Computed values

When Co replacing Ti in TiC (No. 225) is calculated with DFT (r2SCAN), the Bader charge of Co is 0.84 e, the magnetic moment of Co is 0.0 μB, the relaxation volume is -3.8 Å³ and the shortest Co-C distance is 2.13 Å. We ran optB86b-vdW on a parallel bilayer of BN sliding from Ab Bc to Ab Ca stacking (under a vertical pressure of 8 GPa, sites lettered from the bottom, anions in capitals) (remark: the same calculation in r2SCAN+rVV10 missed its lab check; sensitive to the choice of valence shells) and found that its width of a shear domain wall (Frenkel-Kontorova model) is 3.84 nm.